A neutral Mo vacancy in MoB4 (space group Immm) (40-atom cell, B-rich) was studied in PET-OMat-S (machine-learned potential), where its formation energy equals 3.34 eV.